Calculations on an In4AlP4Sb(100) slab (space group #44) (film 8.4 angstroms in thickness) with N12 yield an IP of 4.4 eV.

With r²SCAN, we obtain for the (100) surface of UPb2 (space group Cmmm) (6.7 Å film) a magnetization M of 0.7 μB per atom.

With GGA-PBEsol, we obtain for a Cd atom occupying a Zn lattice site (Cd_Zn) in Mn3ZnC (space group #221) (substitution level 1/7) a near-Fermi-level density of states (DOS, window half-width ≈ 0.4 eV) of 0.897 states/eV per atom, a spin polarisation near the Fermi level of -22.06 %, a total magnetization of the cell of 40.39 Bohr magnetons and a highest spin moment of any atom of 1.965 Bohr magnetons.

Calculations on a BaAl2Ge2(100) slab (space group #139) (film 6.4 angstroms in thickness) with GGA-PBEsol yield a workfunction of 3.9 eV.